First-principles data

Compound & Symmetry & Theory & Result \\
\hline
Sn$_{3}$SrBa & Cmcm, No. 63 & r2SCAN & wavelength (dip in reflectance) 570 nm; reflectance (dip in reflectance) 39 % \\
Zr6Bi2Te & Amm2 & r2SCAN & electrons per atom (filled shells, Zr 4d) 3.3; band centre from the Fermi level (filled shells, Zr 4d) -1.87 eV; electrons per atom (filled shells, Bi 6s) 1.6; band centre from the Fermi level (filled shells, Bi 6s) -11.97 eV; electrons per atom (filled shells, Bi 6p) 3.6; band centre from the Fermi level (filled shells, Bi 6p) -3.74 eV \\
Au$_{2}$Ti$_{5}$C$_{3}$ & R$\bar{3}$m, No. 166 & r2SCAN & unscreened plasma energy of free electrons 3.09 eV; least unscreened plasma energy over polarisations 2.80 eV; lowest plasmon 11.72 eV; sunlight absorbed by an opaque piece 44 %; daylight through a 10 nm film 27 %; width of hyperbolic range 0.00 eV \\
Fe$_{2}$Zr$_{3}$ & P4/mmm, No. 123 & r2SCAN & magnetic moment 0.0 μB per atom \\
Sc2AuZn2 & I4mm & r2SCAN & formation energy -0.5 eV per atom \\
InSr$_{6}$Si$_{2}$ & Immm, No. 71 & r2SCAN & mean Bader charge (Sr) 1.17 e; mean Bader charge (In) -2.33 e; mean Bader charge (Si) -2.03 e \\
marokite-type manganese(II,III) oxide & - & r2SCAN+U & calculated band gap 1.2 eV \\
Ga$_{6}$Sr$_{5}$O$_{14}$ & P2$_{1}$/c, No. 14 & r2SCAN & electron mass (along b) 0.37 m_e; electron mass (at 2° from the normal to the bc plane) 0.37 m_e; electron mass (at 2° from c) 0.40 m_e \\